Computed values

According to r²SCAN, O5 Sn2 W1 [C2/m, monoclinic] has a mass density of 6.22 g/cm³ and an atomisation energy per atom of 5.38 eV atom⁻¹.

At the r²SCAN+rVV10 level, Cl2 Mo1 O1 [C2/m, monoclinic] shows a mass density of 4.01 g/cm³, an energy relative to competing phases of -18 meV per atom, an atomisation energy per atom of 4.44 eV atom⁻¹ and a DOS at the Fermi level of 0.28 per eV per atom. As measured, it has a density of 3.9 g/cm³ (monoclinic).

At the the RPA on formation and cohesion (on PBEsol's orbitals) level, N2 Nb1 Ti1 [R-3m, rhombohedral] (remark: from hcp Ti) shows a RPA-calculated E_form of -1.40 eV atom⁻¹.

According to r²SCAN, In2 Lu6 Ni1 [Immm, orthorhombic] has a magnetic moment per atom of 0.00 μB/atom.

At the r²SCAN level, Bi1 Cr2 Cu1 O6 [Imm2, orthorhombic] shows a computed band gap of 0.00 eV.

According to GGA-PBE, Co2MnS6 [Pnnm] has a V/N of 14.0 A^3/atom.

According to r²SCAN+rVV10, Ra4Ba2Au3As3 [P-3m1] has a K0 of 27 GPa.

According to r²SCAN+rVV10 with independent particles and HSE06's gap, double perovskite Cs2BiCuCl6 (gap: HSE06, wavelength: 589, thickness: 500) has an IPA optical dielectric constant of 4.48.

At the r²SCAN level, LiOsB [Fddd] shows a mass density of 9.40 g/cm³, an energy relative to competing phases of -6 meV per atom, an atomisation energy per atom of 5.48 eV atom⁻¹ and a DOS at the Fermi level of 0.34 per eV per atom.

According to r²SCAN, Pt2 Sn2 Th1 [P4/nmm, tetragonal] has a ΔEf of -0.86 eV atom⁻¹.

At the an optimally tuned hybrid (PBE-based, with a spin-orbit correction) level, Li3 Rb1 S4 Ti1 [R3m, rhombohedral] shows a computed Eg,dir − Eg,fund (OT hybrid functional) of 0.21 eV.

According to HSE, C4 Na2 O8 Zn1 [P-1, triclinic] has a ΔEf of -1.41 eV atom⁻¹.

According to GGA-PBE, Cr3 Fe1 Hf2 [R-3m, rhombohedral] has a mass density of 10.81 g/cm³, an energy relative to competing phases of 27 meV per atom, an atomisation energy per atom of 5.15 eV atom⁻¹ and a DOS at the Fermi level of 0.90 per eV per atom.

According to r²SCAN, Ba2 Cl3 Cu1 K1 O2 [P4/mmm, tetragonal] has a mass density of 4.11 g/cm³, an energy relative to competing phases of 49 meV per atom and an atomisation energy per atom of 4.32 eV atom⁻¹.

According to HSE, Ra3SnO4(O2) [Cmmm] has a V/N of 17.7 A^3/atom.

According to r²SCAN+U, F8 Mn3 [P-1, triclinic] has a computed band gap of 1.01 eV.